Simulation summary

Compound  Space group  System  Method  Remark  Result
Ca-Pd-Ga compound Ca2Pd6Ga  C2/m  (001) facet, t_film = 17.6 Å  r²SCAN  -  electronic DOS in a window of about ±0.2 eV centered on the Fermi energy 0.353 states/eV per atom
MnFe2CoNi2  P4/mmm  (110) surface, 6.9 Å film  GGA-PBEsol  -  surface energy per unit area 2.6 J m-2
InGa2AlAs4  C2  -  HSE  -  electron effective mass 0.07 mₑ
GeO8Zr3  I-42m  Ag substitutional on Zr (Ag(Zr)) (8-fold site), on 1 of 6 sublattice sites  r²SCAN+rVV10  -  total spin moment m_s of the cell 1 μ_B; maximum local spin moment 0.259 μ_B
beryllium hafnium silicide BeHfSi  P63/mmc  Sn substitutional on Si (Sn(Si)), on 1 of 24 sublattice sites  GGA-PBEsol  -  ΔE_sub 1.9 eV
gallium manganese tungsten oxide Ga2MnWO8  Cmmm  (100) facet, t_film = 9.5 Å  GGA-PBEsol  -  work function φ 7.3 eV
Ga-Bi compound Ga3Bi  P63/mmc  -  GGA-PBEsol  -  heat of formation 0.1 eV atom⁻¹
HfTiNbN3  P3m1  (11-20) surface, 7.7 Å film  HSE  -  work function φ 3.0 eV
Mo-Fe-Rh-Ni compound MoFeRhNi  I-4m2  (100) facet, t_film = 5.5 Å  GGA-PBEsol  -  surface energy per unit area 3.0 J m-2
TiV5  C2/m  -  DFT-LDA  -  electronic DOS in a window of about ±0.2 eV centered on the Fermi energy 1.757 states/eV per atom
Y8C3N  R-3m  neutral N-on-C antisite, 24-atom cell, from the pure elements  r²SCAN+SOC  -  ΔE_f -2.3 eV
silver cadmium gallium sulfide AgCd2GaS4  I-42m  (100) facet, t_film = 14.4 Å  HSE  -  ionization energy 6.9 eV
scandium hafnium nitride ScHf2N3  P-3m1  (10-10) facet, t_film = 5.5 Å  GGA-PBEsol  -  electronic DOS in a window of about ±0.2 eV centered on the Fermi energy 0.457 states/eV per atom
SbScSe2Te  Cm  -  rVV10  -  heat of formation -0.8 eV atom⁻¹
CaSSeSn  I-4m2  -  HSE  -  volume per atom 25 Å³ per atom
ClNZr  -  O substitutional on N (O(N)) in a sheet, on 1 of 8 sublattice sites  optB88-vdW  doubtful  work function φ 4.2 eV